Computed values

Formula & Space group & Method & Remark & Result \\
\hline
Li5SbO5 & C2/m & HSE06 & - & calculated minimum direct band gap 5.31 eV \\
Y4Co3Ga16 & P4/mmm & r²SCAN, for the best-conducting or the mean polarisation & above a zero of ε1 at 0.50 eV that is too damped to count & energy of the lowest-lying plasmon mode for the most conducting or the mean polarization 14.80 eV \\